{"compound": "dissociation of cyclo[CH(SiCl₃)CHCHCHCH]* into cyclo[CH(SiCl₂)CHCHCHCH]* and Cl* on Si-terminated C54-TiSi₂(111)", "method": "rev-vdW-DF2", "transition-state Cl–Si bond length for the bond being broken [Å]": 2.38, "magnitude of the imaginary frequency at the transition state in the rigid-slab approximation [1/cm]": 79, "net QTAIM charge on the adsorbate in the transition state [e]": -0.38, "zero-point energy correction to the forward activation energy [eV]": -0.04}
{"compound": "*SiCl₂I → *SiClI + *Cl on NiSi₂(111) (Si-terminated)", "method": "rev-vdW-DF2", "transition-state Cl–Si bond length for the bond being broken [Å]": 2.32, "magnitude of the imaginary frequency at the transition state in the rigid-slab approximation [1/cm]": 78, "net QTAIM charge on the adsorbate in the transition state [e]": -0.29, "zero-point energy correction to the forward activation energy [eV]": -0.03}